{"compound": "ZnSnI₄Br₂", "system": "isolated sheet", "method": "HSE06@PBE", "EA [eV]": 4.91}
{"compound": "orthorhombic TaMo₂(100) surface", "space_group": "Fmmm, orthorhombic", "system": "film 6.3 angstroms in thickness", "method": "DFT-PBEsol", "E_surf [J/m^2]": 3.68}